DFT results

crystal, space group, system, functional, result
TlGaSSe, -, 2D sheet, PBE, in-plane ⟨Y_2D⟩ 49.18 N/m
FeRu, Pm-3m, "+2% biaxial strain in the (001) plane, other dimensions held", RPBE, calculated E_g 0.0 eV
Cs₂LiInF₆, No. 225, -, PBE, cell volume per atom 17 Å³ per atom
InGaAsSb, No. 156, "+1.6% biaxial strain in the (10-10) plane, other dimensions held", RPBE, density of states N(E) averaged over approximately E_F ± 0.2 eV 0.089 states/eV per atom